| crystal | symmetry | system | method | net magnetic moment [μB/atom] | expt. |
|---|---|---|---|---|---|
| NiMn | Amm2 | at 5 GPa | PBEsol | 0.00 | - |
| BaMnSn₂ | I4/mmm | - | HSE03 | 0.06 | - |
| CrOBr (chromium oxide bromide) | - | freestanding sheet, both in-plane lattice constants changed by -1.5% | optB86b-vdW | 1.00 | - |
| Cs₂LiMnC₆N₆ | Fm3̄m | [110] axis strained uniaxially by -3% | LDA | 0.12 | - |
| CuCr₂O₄ (cupric chromite) | Imma | - | PBE | 0.00 | CuCr2O4 (tetragonally distorted normal spinel, I41/amd): saturation moment per atom 0.071 μB (approximate value) |
| NaCrP₂S₇ | C2 | +2.4% isotropic strain within the (001) plane | rSCAN | 0.27 | - |
| FeCo₂Ni | R3̄m | - | PBEsol | 1.63 | - |
| RbKCuBr₄ | I4̄m2 | - | HSE06 | 0.14 | - |